First-principles data

monoclinic Rb$_3$Ce$_2$NdS$_6$ in C2/m / r2SCAN+rVV10 / net magnetic moment excluding Nd 4f moments 2 μB per formula unit / magnetic polarization J without the 4f moments of neodymium 0.066 T
CeNdH2Br4 in P-6m2 / r2SCAN+rVV10 / net magnetic moment excluding Nd 4f moments 0.00 μB per formula unit
Li2CeNdO2Te2 in P4mm / r²SCAN / net magnetic moment excluding Nd 4f moments 0.00 μB per formula unit